First-principles data

Zn4Cu4Hf (space group No. 139) was studied in r²SCAN, where its lattice constant a equals 8.434 Å and its lattice constant c equals 3.477 Å.

Al2AsSb (space group No. 166) was studied in GGA-PBEsol, where its lattice constant a equals 3.773 Å, its lattice constant c equals 19.91 Å, its density equals 5.085 g/cm³, its mean distance to the nearest neighbour equals 2.682 Å and its shortest distance between two atoms equals 2.621 Å.